Computed values

1. Li2PdAu in #225, element: Pd: r2SCAN, initial state alone mean initial-state estimate of the Pd 3d5/2 binding energy 335.03 eV, range of the initial-state estimates of Pd 3d5/2 over the sites 0.00 eV
2. Mg6Nb21C26 in #225: LDA volume 11.1 Å³/atom
3. Cs3ZnBr5 in #140: r2SCAN+U, scaled to measurement energy of Mn²⁺'s emission from r2SCAN+U 2.34 eV
4. TiS2 in Pnma: r2SCAN+rVV10 shear modulus 42 GPa, Young's modulus 101 GPa
5. Ca2IrCu in #160: r2SCAN+rVV10 formation energy -0.19 eV/atom
6. CuMg23Cd7GaO32 in #1: r2SCANh volume 12.7 Å³/atom
7. MgZn2S3 in #36: r2SCAN bulk modulus 71 GPa
8. Rb2MgAlGe2 in #115: PBEsol density 3.58 g/cm³, energy above competing phases 39 meV/atom, states at Fermi level 0.44 per eV per atom
9. NiRhGe2 in #31: r2SCAN magnetic moment 0.00 μB/atom
10. CuVO4 in #60: r2SCAN+U magnetic moment 0.00 μB/atom
11. Ca3C18F2 in #8: r2SCAN+rVV10 magnetic moment 0.00 μB/atom
12. ThBe13 in Fm-3c: r2SCAN shear modulus 127 GPa, Young's modulus 281 GPa
13. Zr15WN16 (20-23) in #187: r2SCAN surface energy 2.05 J/m2
14. Fe3Co in #123: r2SCAN shear modulus 101 GPa, Young's modulus 259 GPa
15. LaNiPdP2 (111) in #129, no spin: r2SCAN surface energy 1.07 J/m2
16. Ni3InGa2 (0001) in #191, no spin: r2SCAN surface energy 1.15 J/m2
17. LiGeSeS in #2: HSE06 computed band gap 2.44 eV
18. TiS in #59: r2SCAN+rVV10 bulk modulus 138 GPa
19. LaGd3 in P63/mmc: r2SCAN+rVV10 elongation of the equilibrium shape 1.01, flatness of the equilibrium shape 1, share of the equilibrium shape on its main form of face 47 %, mean surface energy of the equilibrium shape 1.04 J/m², formation energy of a 5 nm particle 0.299 eV per atom, sphericity of the equilibrium shape 0.95
20. Cs2Cd3S4 (010) in #72: r2SCAN+rVV10 ionization potential 5.01 eV
21. KBeAs in #194: HSE06 computed band gap 1.71 eV
22. Ta2NbAl3B12 in P6/mmm, interstitial H: r2SCAN change of the cell's net moment with one H atom added 0.00 μB
23. LiMgZr2Pd2 in #99, H interstitial: r2SCAN binding energy of one added H atom 0.80 eV, volume that one added H atom takes up 3.4 Å³, change of the cell's net moment with one H atom added 0.00 μB
24. TiW2C2 in #166: r2SCAN density 12.75 g/cm³, energy above competing phases 37 meV/atom, cohesive energy 7.62 eV/atom, states at Fermi level 0.48 per eV per atom